Calculated properties

Q: What does LDA give for the (1 1 0) surface of CsCl-type FeAl (film 10.1 angstroms in thickness) (remark: doubtful: it includes the strain energy of another functional's geometry)?
A: The surface energy is 2.56 J/m².

Q: What does PET-OMat-S (machine-learned potential) give for V substituting for W in WNb2 (P-3m1) (under +1% of biaxial strain in the (0001) plane ({111} on the underlying cubic axes), 1 in 9)?
A: The substitution energy is 0.32 eV.

Q: What does PET-OMat-S (machine-learned potential) give for trigonal In3AlB2P3Sb3 (P31m)?
A: The shear modulus (Hill average) is 20.64 GPa, the Young's modulus (Hill average) is 55.83 GPa, the highest zone-centre vibration of the computed cell is 614.5 cm⁻¹, the energy of mixing from InAlPSb and InBPSb in the P3m1 structure is -14.33 meV/atom, the Poisson's ratio (Hill average) is 0.352 and the Vickers hardness (empirical estimate) is 3.117 GPa.

Q: What does r²SCAN+rVV10 give for the (11-20) surface of IrNi3 (R-3m) (5.2 Å film) (remark: doubtful: it includes the strain energy of another functional's geometry)?
A: The surface energy is 2.89 J/m².